Calculated properties

Formula  Space group  Theory  Result
PbSnTe2  R3m  r2SCAN  magnetic moment per atom 0.0 μB/atom
Hf2ReB2(301) slab  P4/mbm  r2SCAN  γ_surf 3.4 J m-2
OsSi2S2  P21/c  G0W0@r2SCAN (with r2SCAN's spin-orbit coupling added)  theoretical G0W0+SOC direct band gap 1.37 eV; theoretical E_g,dir − E_g (G0W0+SOC) 0.18 eV
La3YSi8  P-4m2  r2SCAN  D_calc 4.76 g/cm3; formation energy with respect to competing phases 26 meV atom⁻¹; cohesion energy 5.10 eV atom⁻¹; N(E_F) 0.45 per eV per atom